Calculated properties

- Ca$_3$In$_4$Al$_2$ in C2/m, monoclinic: PET-MAD-S 1.6 (machine-learned potential) bulk modulus 40 GPa
- ordered Ba$_{0.5}$Sr$_{0.5}$Co$_2$P$_4$ in P4/mmm, tetragonal, under biaxial strain of +3% in the (001) plane: DFT (r2SCAN) lattice constant a 6.775 Å, lattice constant c 5.322 Å, density 4.815 g/cm³, mean distance to the nearest neighbour 2.319 Å, shortest distance from Co to its first shell of neighbours 2.178 Å, longest distance from Co to its first shell of neighbours 2.195 Å
- Lu2O in P-3m1: DFT (r2SCAN) formation energy -1.95 eV/atom
- Ca$_2$CuAgMnO$_2$S$_2$ in I$\bar{4}$m2, tetragonal: hybrid DFT (HSE06) calculated band gap 0.00 eV
- Sr$_2$AsF in R$\bar{3}$m, rhombohedral: DFT-PBEsol electron effective mass 0.25 m_e
- SrO$_6$Br$_2$ in C2/c, monoclinic: rMGGAC (remark: doubtful) electron effective mass 1.32 m_e
- Al1 Ba2 Bi5 in I4mm: PET-OMat-S (machine-learned potential) formation energy -0.37 eV/atom
- ordered Ti$_{1.5}$Zr$_{0.5}$BiP in P3m1, trigonal, P3m1 ordering, 27% unlike pairs: DFT (r2SCAN) lattice constant a 3.725 Å, lattice constant c 13.05 Å, density 7.572 g/cm³, mean distance to the nearest neighbour 2.588 Å
- Ir$_7$In in Fm$\bar{3}$m, cubic: DFT-PBEsol volume 14.6 Å³/atom
- Rb$_2$InBiCl$_6$ in Fm$\bar{3}$m, cubic: DFT-PBEsol median energy of the optical transitions 2.716 eV
- TaTi$_2$O$_6$ in P$\bar{3}$1m, trigonal, P$\bar{3}$1m ordering, 33% unlike pairs: DFT (r2SCAN) formation energy -3.14 eV/atom
- TiNbZn$_4$ in F$\bar{4}$3m, cubic: PBEsol+DMFT largest lasting moment of a d shell in the paramagnet 0.445 μB, largest instantaneous moment of a d shell 1.857 μB, mass enhancement of the quasiparticles 1.291